DFT results

RbAu4TlP2 (I-4) was studied in r²SCAN+rVV10, where its formation energy equals -0.2 eV atom⁻¹. MgCrAu6 (P4/mmm) was studied in r²SCAN, where its formation energy equals -0.2 eV atom⁻¹. Within r²SCAN+U, Tl2UCl6 (C2/m) is found to have a formation energy of -1.7 eV atom⁻¹. Within r²SCAN, Au6Ga2Sn (C2/m) is found to have a formation energy of -0.1 eV atom⁻¹. Within r²SCAN, Mg6PdAu5 (Immm) is found to have a formation energy of -0.6 eV atom⁻¹. Within r²SCAN, Y2Pt9Al (Cmmm) is found to have a formation energy of -0.9 eV atom⁻¹. Within r²SCAN+rVV10, C4H5DyN2O7S (P21/c) is found to have a formation energy of -1.2 eV atom⁻¹. Ca3Ni4Cu2 (C2/m) was studied in r²SCAN, where its formation energy equals -0.1 eV atom⁻¹. Sr6RhIr (C2/m) was studied in r²SCAN+rVV10, where its formation energy equals -0.1 eV atom⁻¹. CaNiRh (Imma) was studied in r²SCAN, where its formation energy equals -0.3 eV atom⁻¹. Within r²SCAN+rVV10, C32H24N2O2 (P-1) is found to have a formation energy of 0.0 eV atom⁻¹. Mg14NiCu (Amm2) was studied in r²SCAN, where its formation energy equals 0.0 eV atom⁻¹. Ba3SrTc2N6 (P-3m1) was studied in r²SCAN, where its formation energy equals -0.8 eV atom⁻¹. Within r²SCAN, Sr6Ca3Ir (Cmcm) is found to have a formation energy of -0.1 eV atom⁻¹. Tm2Cu2O5 (Pna21) was studied in r²SCAN+U, where its formation energy equals -2.6 eV atom⁻¹. Ta2FeNi9 (P4/mmm) was studied in r²SCAN, where its formation energy equals -0.2 eV atom⁻¹.